Zr4IrRh2Co [Pm] | PBEsol | density of electronic states g(E) within roughly 0.4 eV on either side of the Fermi level: 0.659 states/eV per atom | mixing enthalpy with respect to Pm Zr4Rh3Co and Pm Zr4Ir3Co: -5.093 meV/atom
trigonal Ba3Ru2BiO9 [P-3m1, No. 164], neutral ruthenium vacancy, 30 atoms per supercell | mBEEF | density of electronic states g(E) within roughly 0.4 eV on either side of the Fermi level: 0.567 states/eV per atom
D022 tantalum trialuminide [I4/mmm, No. 139], niobium replacing tantalum, substitution level 1/9 | rev-vdW-DF2 | density of electronic states g(E) within roughly 0.4 eV on either side of the Fermi level: 0.179 states/eV per atom
tetragonal MoRu4Al3 [I4/mmm, No. 139] | HISS | density of electronic states g(E) within roughly 0.4 eV on either side of the Fermi level: 0.238 states/eV per atom
trigonal Ru2Ni5Ge2Si2 [P3m1, No. 156], manganese replacing nickel (next to 1 Ge, 3 Ni, 6 Ru and 4 Si), substitution level 1/15 | r2SCAN | density of electronic states g(E) within roughly 0.4 eV on either side of the Fermi level: 0.521 states/eV per atom | spin polarization P close to the Fermi level: -9.77 % | total spin magnetic moment of the cell: 4.621 μ_B | highest spin moment of any atom: 3.412 μ_B
alpha-germanium, substitutional platinum, substitution level 1/32 | PBEsol | density of electronic states g(E) within roughly 0.4 eV on either side of the Fermi level: 0.187 states/eV per atom
Ir5Ge7 [I4mm], neutral Ir-on-Ge antisite (5-fold site), 36-atom cell | r2SCAN | density of electronic states g(E) within roughly 0.4 eV on either side of the Fermi level: 0.405 states/eV per atom
monoclinic Cu2CoRhAl7 [C2, No. 5] | MS-PBEl | density of electronic states g(E) within roughly 0.4 eV on either side of the Fermi level: 0.307 states/eV per atom